Computed values

At the DFT-PBEsol level, Ti$_2$MgHfAs$_2$ in No. 107 shows a lowest optical phonon at the zone centre (negative if imaginary) of 90.98 cm⁻¹. According to PET-OMat-S (machine-learned potential), In$_4$Fe$_5$Mn in No. 123 has a lowest optical phonon at the zone centre (negative if imaginary) of 50.75 cm⁻¹. At the DFT (LDA) level, GaNiPtLi in No. 216 shows a lowest optical phonon at the zone centre (negative if imaginary) of 156.8 cm⁻¹. According to MACE-MPA-0 (machine-learned potential), Ga$_2$B$_6$N$_5$P$_3$ in No. 156 has a lowest optical phonon at the zone centre (negative if imaginary) of 62.36 cm⁻¹.